DFT results

Q: What does PET-OMat-S (machine-learned potential) give for Ti₃Ta₃C₄N₂ [P4mm, #99] (+2.4% [110]/[001] shear strain)?
A: The E(ε) − E(0) is 2.523 meV atom⁻¹ and the tangential stress is 3.227 GPa.

Q: What does PET-OMat-S (machine-learned potential) give for Ge7Si3 [R3m] (+1.6% biaxial strain in the (10-10) plane)?
A: The E(ε) − E(0) is 5.295 meV atom⁻¹ and the average in-plane stress (tensile positive) is 2.260 GPa.

Task: estimate the PET-OMAD-S (machine-learned potential) result for the cesium yttrium silver chloride Cs₂YAgCl₆ [Fm-3m, #225] (biaxial ε_∥ = +2%, (001) plane).
Answer: E(ε) − E(0) 2.892 meV atom⁻¹ and average in-plane stress (tensile positive) 0.727 GPa

Q: What does PBEsol give for ordered Ge₂.₅Si₀.₅N₄ [R-3m, #166] (biaxial ε_∥ = +1%, (10-10) plane)?
A: The E(ε) − E(0) is 3.159 meV atom⁻¹ and the average in-plane stress (tensile positive) is 5.405 GPa.

Task: estimate the MACE-MPA-0+D3(BJ) (machine-learned potential) result for the manganese gallium oxide MnGa₂O₄ [Fd-3m, #227] (uniaxial [110] strain of +3%, laterally clamped).
Answer: E(ε) − E(0) 7.918 meV atom⁻¹ and σ (uniaxial, tension positive) 7.460 GPa

Q: What does AM05 give for S [Pm-3m, #221] (+1.5% axial strain in the [111] direction) (remark: doubtful: the k-mesh, or the interpolation on it, may be too coarse)?
A: The E(ε) − E(0) is -0.619 meV atom⁻¹ and the σ (uniaxial, tension positive) is -0.067 GPa.

Task: estimate the PET-OMat-S (machine-learned potential) result for ordered Si₀.₅Ge₀.₅ [P-3m1, #164] (-1.5% axial strain in the [0001] direction).
Answer: E(ε) − E(0) 2.468 meV atom⁻¹ and σ (uniaxial, tension positive) -2.388 GPa

Q: What does rigid-ion Morse (force field) give for the barium strontium titanium oxide Ba₂SrTi₃O₉ [P3m1, #156] (biaxial ε_∥ = -0.75%, (001) plane) (remark: doubtful)?
A: The E(ε) − E(0) is 1.765 meV atom⁻¹ and the average in-plane stress (tensile positive) is -2.989 GPa.

Q: What does PBE give for LaH₂F [P6/mmm, #191] (+2% axial strain in the [11-20] direction)?
A: The E(ε) − E(0) is 2.010 meV atom⁻¹ and the σ (uniaxial, tension positive) is 1.841 GPa.

Q: What does MACE-MPA-0 (machine-learned potential) give for Si₃CO₈ [C2, #5] (+1.5% equibiaxial strain in (001), other strain components zero)?
A: The E(ε) − E(0) is 1.776 meV atom⁻¹ and the average in-plane stress (tensile positive) is 1.503 GPa.

Task: estimate the PET-OMAD-S (machine-learned potential) result for the gallium aluminum arsenide Ga₆AlAs₇ [R3m, #160] (-3% axial strain in the [1-100] direction).
Answer: E(ε) − E(0) 6.322 meV atom⁻¹ and σ (uniaxial, tension positive) -2.942 GPa

Q: What does MACE-MPA-0 (machine-learned potential) give for the lanthanum yttrium aluminum oxide La₂YAl₃O₉ [Cmmm, #65] (+3% equibiaxial strain in (001), other strain components zero)?
A: The E(ε) − E(0) is 26.20 meV atom⁻¹ and the average in-plane stress (tensile positive) is 12.04 GPa.

Task: estimate the MACE-MPA-0 (machine-learned potential) result for ordered AlAs₀.₅Sb₀.₅ [R3m, #160] (biaxial ε_∥ = -1.5%, (0001) plane).
Answer: E(ε) − E(0) 4.462 meV atom⁻¹ and average in-plane stress (tensile positive) -1.845 GPa

Q: What does PET-MAD-S 1.6 (machine-learned potential) give for HfTiN [Cmmm] (+1.5% biaxial strain in the (001) plane)?
A: The E(ε) − E(0) is 7.622 meV atom⁻¹ and the average in-plane stress (tensile positive) is 5.706 GPa.

Q: What does SevenNet-0 (machine-learned potential) give for Hf₅AlSiC₃ [R3m, #160] (biaxial ε_∥ = +1%, (0001) plane)?
A: The E(ε) − E(0) is 2.260 meV atom⁻¹ and the average in-plane stress (tensile positive) is 2.313 GPa.

Task: estimate the PET-MAD-S 1.6 (machine-learned potential) result for the lead rhenium oxide PbRe₂O₆ [R-3m, #166] (+1.2% axial strain in the [0001] direction).
Answer: E(ε) − E(0) 2.076 meV atom⁻¹ and σ (uniaxial, tension positive) 4.431 GPa

Task: estimate the EAM (force field) result for Pt₄CuAl₁₀ intermetallic [I4/mmm, #139] (+1.2% axial strain in the [110] direction).
Answer: E(ε) − E(0) 0.241 meV atom⁻¹ and σ (uniaxial, tension positive) 0.336 GPa

Task: estimate the PBEsol result for ordered Sc₀.₅In₀.₅N [R-3m, #166] (+2% equibiaxial strain in (10-10), other strain components zero).
Answer: E(ε) − E(0) 13.37 meV atom⁻¹ and average in-plane stress (tensile positive) 8.526 GPa

Q: What does PBE give for Ag₂TeO₃ [C2/m, #12] (-1% axial strain in the [100] direction)?
A: The E(ε) − E(0) is 0.064 meV atom⁻¹ and the σ (uniaxial, tension positive) is -0.101 GPa.

Q: What does SevenNet-l3i5 (machine-learned potential) give for the copper indium oxide CuInO₃ [R3m, #160] (-1.6% axial strain in the [0001] direction)?
A: The E(ε) − E(0) is 1.540 meV atom⁻¹ and the σ (uniaxial, tension positive) is -2.626 GPa.

Q: What does PET-OMAD-S (machine-learned potential) give for In₄GaAs₂Sb₃ [Cm, #8] (biaxial ε_∥ = +0.75%, (100) plane)?
A: The E(ε) − E(0) is 0.901 meV atom⁻¹ and the average in-plane stress (tensile positive) is 0.617 GPa.

Q: What does rigid-ion Morse (force field) give for GeSi₂O₆ [C222, #21] (-0.8% axial strain in the [100] direction)?
A: The E(ε) − E(0) is 0.358 meV atom⁻¹ and the σ (uniaxial, tension positive) is -0.969 GPa.

Q: What does PBE give for the barium hafnium titanium oxide Ba₃HfTi₂O₉ [Pmm2, #25] (+0.8% axial strain in the [010] direction)?
A: The E(ε) − E(0) is 0.557 meV atom⁻¹ and the σ (uniaxial, tension positive) is 1.755 GPa.

Q: What does SevenNet-l3i5 (machine-learned potential) give for In2GaAlS5O [Cm] (-3.6% uniaxial strain along [010], other dimensions held)?
A: The E(ε) − E(0) is 10.07 meV atom⁻¹ and the σ (uniaxial, tension positive) is -4.649 GPa.